{"compound": "Sn₃S₂Se", "space_group": "P3̄m1", "system": "on the lattice of Pb3S2Se", "method": "MACE-MPA-0 (machine-learned potential)", "bulk modulus B [GPa]": 36}
{"compound": "NaLiTaVO₆", "space_group": "R3", "system": "-1.2% biaxial strain in the (11-20) plane", "method": "LDA", "electron effective mass [m_e]": 1.95}
{"compound": "magnesium zinc tungsten nitride Mg₃Zn₃W₂N₈", "space_group": "Pm", "system": "-1.5% biaxial strain in the (001) plane", "method": "PBEsol", "elastic strain energy [meV atom⁻¹]": 4.083, "mean biaxial stress (tension positive) [GPa]": -3.402}
{"compound": "indium gallium selenide InGaSe₂", "space_group": "R3m", "system": "+4.5% uniaxial strain along [1-100]", "method": "r²SCAN+D3(BJ)", "cell length a [Å]": 4.002, "lattice parameter c [Å]": 24.42, "calculated density [g/cm^3]": 5.180, "average nearest-neighbour interatomic distance [Å]": 2.560, "d_min(In–first shell) [Å]": 2.615, "longest In bond length in the first coordination shell [Å]": 2.636}
{"compound": "W3Ta4", "space_group": "R-3m", "method": "PBEsol", "ΔHf [eV atom⁻¹]": 0.3}
{"compound": "tin germanide SnGe₇", "space_group": "P4̄3m", "method": "PBE", "remark": "doubtful", "average DOS within approximately ±0.2 eV of the Fermi level [states/eV per atom]": 0.048}
{"compound": "barium chloride", "space_group": "Pnma", "system": "-2.25% biaxial strain in the (100) plane, other dimensions held", "method": "PBEsol", "elastic strain energy [meV atom⁻¹]": 8.415, "mean biaxial stress (tension positive) [GPa]": -2.142}
{"compound": "cubic cesium lead bromide", "space_group": "Pm3̄m", "method": "PBEsol", "electron effective mass [m_e]": 0.19}
{"compound": "Ga5P3As2", "space_group": "R3m", "system": "+1.2% biaxial strain in the (0001) plane", "method": "PW91", "electron effective mass [m_e]": 0.06}
{"compound": "hafnium zirconium nitride HfZrN₂", "space_group": "P6̄m2", "system": "P-6m2 order with 25% unlike pairs", "method": "PET-OMAD-S (machine-learned potential)", "average volume per atom [A^3/atom]": 12}
{"compound": "ReFePdNi₅ intermetallic", "space_group": "P4/mmm", "method": "r²SCAN+rVV10", "average DOS within approximately ±0.2 eV of the Fermi level [states/eV per atom]": 0.901, "spin polarisation near the Fermi level [%]": -11.43, "maximum spin magnetic moment on a single atom [μB]": 3.339}
{"compound": "Ge₃SiC₂", "space_group": "P3m1", "system": "at 2 GPa", "method": "rVV10", "average volume per atom [A^3/atom]": 16}
{"compound": "silver aluminium sulfide", "space_group": "P3m1", "method": "PBEsol", "low-frequency dielectric constant": 20}
{"compound": "VNbO4", "space_group": "I-4m2", "method": "PET-OMat-S (machine-learned potential)", "relative energy vs. the P21/c polymorph [meV atom⁻¹]": 10.95}
{"compound": "sodium lithium copper sulfide NaLi₂CuS₂", "space_group": "P6̄m2", "method": "PET-OMat-S (machine-learned potential)", "ΔHf [eV atom⁻¹]": -0.7}
{"compound": "Cd₃SeTe₂", "space_group": "P3̄m1", "method": "r²SCAN", "average DOS within approximately ±0.2 eV of the Fermi level [states/eV per atom]": 0.299}